r²SCAN gives melt-quenched amorphous lanthanum titanium germanium oxide (La0.46Ti0.28Ge0.26O1.77) (remark: a learned potential made the glass) a static dielectric constant of 18.700.
r²SCAN gives melt-quenched amorphous ZrHfON (25 at.% Zr, 12.3 at.% Hf, 38.9 at.% O and 23.8 at.% N) (remark: a learned potential made the glass) a static dielectric constant of 25.626.
r²SCAN predicts that melt-quenched amorphous Hf-Zr-Si-O (cation ratio Hf:Zr:Si = 75:17:8) (remark: a learned potential made the glass) has a static dielectric constant of 19.344.
r²SCAN predicts that melt-quenched amorphous In-Al-O (cation ratio In:Al = 67:33) (remark: a learned potential made the glass) has a static dielectric constant of 13.757.
r²SCAN predicts that melt-quenched amorphous IGTO (In:Sn:Ga = 49:37:14) (remark: a learned potential made the glass) has a static dielectric constant of 15.348.
r²SCAN predicts that melt-quenched amorphous aluminum silicon lanthanum oxide (Al0.54Si0.36La0.1O1.68) (remark: a learned potential made the glass) has a static dielectric constant of 8.061.
r²SCAN predicts that amorphous Ge30Ga9Te31Se30 (remark: a learned potential made the glass) has a static dielectric constant of 19.142.
r²SCAN gives melt-quenched amorphous zinc germanium indium aluminum oxide (Zn0.42Ge0.25In0.17Al0.16O1.415) (remark: a learned potential made the glass) a static dielectric constant of 11.954.
r²SCAN gives amorphous Si34Sn7Te59 (remark: a learned potential made the glass) a static dielectric constant of 15.429.
r²SCAN predicts that melt-quenched amorphous IGTO (In:Ga:Sn = 48:36:16) (remark: a learned potential made the glass) has a static dielectric constant of 14.077.
r²SCAN predicts that a-(GeO2)0.414(HfO2)0.31(Ta2O5)0.149(SiO2)0.126 (remark: a learned potential made the glass) has a static dielectric constant of 11.025.
r²SCAN predicts that amorphous Si70Al30 oxynitride with 20% N (remark: a learned potential made the glass) has a static dielectric constant of 5.401.
r²SCAN gives melt-quenched amorphous Ge-doped SiO2 (11 cation % Ge) (remark: a learned potential made the glass) a static dielectric constant of 4.030.
r²SCAN predicts that melt-quenched amorphous HfSiON (27.5 at.% Hf, 7.3 at.% Si, 56 at.% O and 9.1 at.% N) (remark: a learned potential made the glass) has a static dielectric constant of 16.491.
r²SCAN predicts that melt-quenched amorphous Ge-S-Te (38 at.% S and 24 at.% Te, balance Ge) (remark: a learned potential made the glass) has a static dielectric constant of 12.265.
r²SCAN gives amorphous Ge12Si9S79 (remark: a learned potential made the glass) a static dielectric constant of 4.972.
r²SCAN predicts that melt-quenched amorphous Se-Si (34 at.% Si, balance Se) (remark: a learned potential made the glass) has a static dielectric constant of 5.741.
r²SCAN gives amorphous Si38Al31Hf31 oxide (remark: a learned potential made the glass) a static dielectric constant of 8.668.
r²SCAN gives melt-quenched amorphous gallium zinc tungsten oxide (Ga0.64Zn0.24W0.12O1.56) (remark: a learned potential made the glass) a static dielectric constant of 11.241.
r²SCAN gives amorphous Si51P26Li23 oxide (remark: a learned potential made the glass) a static dielectric constant of 4.823.
r²SCAN predicts that amorphous B50Si29Zn14P7 oxide (remark: a learned potential made the glass) has a static dielectric constant of 4.410.
r²SCAN predicts that melt-quenched amorphous lanthanum hafnium aluminum oxide (La0.47Hf0.3Al0.23O1.65) (remark: a learned potential made the glass) has a static dielectric constant of 20.114.
r²SCAN predicts that melt-quenched amorphous silicon calcium aluminum sodium oxide (Si0.61Ca0.2Al0.1Na0.09O1.615) (remark: a learned potential made the glass) has a static dielectric constant of 6.955.
r²SCAN predicts that melt-quenched amorphous AlLaYON (37.3 at.% Al, 3.5 at.% La, 2.6 at.% Y, 39.6 at.% O and 17 at.% N) (remark: a learned potential made the glass) has a static dielectric constant of 10.637.
r²SCAN gives amorphous Zn63Sn37 oxide (remark: a learned potential made the glass) a static dielectric constant of 14.266.
r²SCAN gives melt-quenched amorphous aluminum niobium tantalum oxide (Al0.52Nb0.25Ta0.23O1.98) (remark: a learned potential made the glass) a static dielectric constant of 15.229.
r²SCAN predicts that melt-quenched amorphous yttrium zirconium oxide (Y0.57Zr0.43O1.715) (remark: a learned potential made the glass) has a static dielectric constant of 21.972.
r²SCAN predicts that melt-quenched amorphous tantalum hafnium silicon oxide (Ta0.67Hf0.18Si0.15O2.335) (remark: a learned potential made the glass) has a static dielectric constant of 15.731.
r²SCAN gives amorphous Al72Hf12Zr9Y7 oxide (remark: a learned potential made the glass) a static dielectric constant of 11.781.
r²SCAN predicts that melt-quenched amorphous AlSiON (31 at.% Al, 9.8 at.% Si, 45.6 at.% O and 13.6 at.% N) (remark: a learned potential made the glass) has a static dielectric constant of 8.729.
r²SCAN gives melt-quenched amorphous SiCaBON (31 at.% Si, 7.7 at.% Ca, 4.3 at.% B, 18.8 at.% O and 38.2 at.% N) (remark: a learned potential made the glass) a static dielectric constant of 8.904.
r²SCAN gives amorphous Si20S80 (remark: a learned potential made the glass) a static dielectric constant of 4.679.